HISS run on (101)-oriented Y₅CuGa₄ surface in P4/mmm, tetragonal, film thickness 10.2 Å finished: electronic density of states near the Fermi level (within about 0.2 eV) = 0.614 states/eV per atom
LDA run on In2Sb2Se3Te3 in P1 finished: electronic density of states near the Fermi level (within about 0.4 eV) = 0.300 states/eV per atom
PBEsol run on (10-10)-oriented Zr₃Au₃Cu₂ surface in P-62m, hexagonal, film thickness 17.8 Å finished: work function Φ = 4.6 eV
HSE06 run on (001)-oriented LaIrO₄ surface in P2₁/c, monoclinic, film thickness 3.7 Å (remark: doubtful: this k-mesh is coarse for a metal) finished: electron affinity (EA) = 3.6 eV
HSE06 run on Zr₃MoRh₂ in P-3m1, trigonal finished: electronic density of states near the Fermi level (within about 0.4 eV) = 0.397 states/eV per atom
HSE06 run on SnGe₃O₈ in C2, monoclinic, Bi at the Ge position (Bi_{Ge}) (site 2 of 2), site fraction 1/6 finished: lattice parameter along the a axis = 7.569 Å, b lattice parameter = 7.333 Å, lattice constant c = 7.823 Å, average distance from the dopant site to its 4 nearest neighbors = 2.090 Å, relative change in volume per atom = 8.991 %
TASK run on Ge₂SeTe, free-standing 2D crystal, at an in-plane biaxial strain of +0.75% (remark: doubtful) finished: VBM depth below vacuum = 4.0 eV
vdW-DF-C09 run on ScInSnF₆ in P3, trigonal, free-standing 2D crystal, 1L finished: computed minimum direct band gap = 4.367 eV
PET-MAD-S 1.6 (machine-learned potential) run on brownmillerite barium indate, Ga at the In position (Ga_{In}) (6-fold site), site fraction 1/8 finished: energy of substitution = -0.2 eV
HSEsol run on (001)-oriented Ti₅Se₄ surface in I4/m, tetragonal, film thickness 3.4 Å (remark: doubtful: the gap is so narrow that the bands may be crossed or inverted) finished: computed minimum direct band gap = 0.104 eV
r2SCAN run on Zr₃CoGe₂ in Pnma, orthorhombic finished: electronic density of states near the Fermi level (within about 0.4 eV) = 0.643 states/eV per atom
HSE06 run on LaPtCu4 in P-6m2, Ag substituting for Pt, 1 in 6 finished: electronic density of states near the Fermi level (within about 0.4 eV) = 0.391 states/eV per atom
r2SCAN run on Ti₂TaNbC₄ in Pmmm, orthorhombic, neutral antisite Ta on the Ti sublattice (Ta_{Ti}), 32-atom supercell finished: mean radial shift ⟨Δr⟩ of the defect's first neighbours (negative if inward) = 0.011 Å, largest displacement of a host atom = 0.017 Å
PBEsol run on Cs₂HfBr₅I in I4mm, tetragonal finished: formation energy from the elements = -1.8 eV per atom
MS-PBEl run on NiCu2Al in I-4m2, (100) surface, 7.2 Å film (remark: doubtful: it includes the strain energy of another functional's geometry) finished: surface energy per unit area = 1.9 J m-2
r2SCAN run on Au₂Sn₃ in P6₃/mmc, hexagonal finished: lattice parameter along the a axis = 4.607 Å, lattice constant c = 13.24 Å, density = 10.24 g/cm³, average distance from each atom to its closest neighbor = 2.848 Å, min. internuclear distance = 2.804 Å
HSE06 run on Mg₂Cd₄SeS₄Te in Cm, monoclinic finished: E_mix (ref. Mg₂Cd₄Se₅Te and Mg₂Cd₄S₅Te, both Cm) = 1.771 meV atom⁻¹
HSE06 run on Ti₅Pd₃ in P4/mmm, tetragonal, neutral Pd monovacancy (V_{Pd}) (site 2 of 2), 32-atom supercell finished: electronic density of states near the Fermi level (within about 0.4 eV) = 0.641 states/eV per atom
r2SCAN run on InGa₄AsSb₄ in Imm2, orthorhombic finished: harmonic mean of the directional hole effective masses = 0.053 m0
PBEsol run on Ba5Nb4O15 in P-3m1, Zr substituting for Nb (3-fold site), 1 in 4 finished: net spin magnetization integrated over the cell = 1.001 μ_B, max. atomic spin moment ms = 0.239 μ_B
r²SCAN+rVV10 run on Bi₂S₂Te in R-3m, rhombohedral, free-standing 2D crystal, 1L finished: cleavage energy = 0.3 J m-2
MACE-MPA-0 (machine-learned potential) run on Ta₄Mn₆NiAu in P-3m1, trigonal finished: polycrystalline shear modulus in the Voigt-Reuss-Hill approximation = 60.72 GPa, Young's modulus E in the Hill approximation = 166.9 GPa, largest normal-mode wavenumber at the simulation cell's Brillouin-zone center = 291.3 cm⁻¹, E_mix (ref. Ta₂Mn₃Au and Ta₂Mn₃Ni, both P63/mmc) = 13.36 meV atom⁻¹, ν (Hill average) = 0.375, polycrystalline longitudinal sound velocity = 4.789 km s⁻¹
PET-OMat-S (machine-learned potential) run on (010)-oriented Ag₂SnSe₃ surface in Imm2, orthorhombic, film thickness 18.9 Å finished: surface energy per unit area = 0.1 J m-2
PBEsol+DMFT run on W₂NiP₃ in C2/m, monoclinic finished: largest long-lived d-shell local moment in the paramagnetic state = 0.052 μ_B, largest instantaneous d-electron local moment = 0.999 μ_B, QP mass enhancement = 1.067
HISS run on PdSi₂P₃ in Imm2, orthorhombic, neutral P monovacancy (V_{P}) (next to 1 Pd and 3 Si), 30-atom supercell (remark: doubtful: the average over energy may be far from the value at the Fermi level itself, and can even change the other way) finished: electronic density of states near the Fermi level (within about 0.4 eV) = 0.090 states/eV per atom
PBEsol run on Zr₇C₂N₅ in P-1, triclinic, neutral N monovacancy (V_{N}) (site 1 of 3), 28-atom supercell finished: electronic density of states near the Fermi level (within about 0.4 eV) = 0.293 states/eV per atom
r2SCAN run on Y₃Au₂Ag₃ in P-62m, hexagonal finished: atomic volume = 23 Å³/atom
r2SCAN run on Nb₄Cr₄Sn in Imm2, orthorhombic finished: atomic volume = 15 Å³/atom
PBEsol run on LaPdGeN in P4/nmm, tetragonal, O at the N position (O_{N}), site fraction 1/8 finished: energy of substitution = -2.3 eV
r²SCAN+SOC run on (10-11)-oriented Au₃AgSn₃ surface in R-3, rhombohedral, film thickness 12.9 Å finished: work function Φ = 4.4 eV
r2SCAN run on NaBrF₂ in P6₃/mmc, hexagonal, Cl at the Br position (Cl_{Br}), site fraction 1/8 finished: energy of substitution = 0.4 eV
SevenNet-l3i5 (machine-learned potential) run on PdPtGe in P3m1, trigonal (remark: doubtful: it relaxed to a cell whose proportions differ from the given one's by over 8%) finished: single-crystal elastic constant C44 = 24.85 GPa, ν (Hill average) = 0.423, polycrystalline longitudinal sound velocity = 3.214 km s⁻¹, polycrystalline shear wave velocity = 1.176 km s⁻¹, θD from the mean sound velocity = 157.7 K